Simulation summary

Ag3AlS4 (space group #121), on the lattice of Cu3AlS4 by r²SCAN => average nearest-neighbor distance 2.199 Å, mean bond length between the Ag site and its 4 nearest neighbours 2.312 Å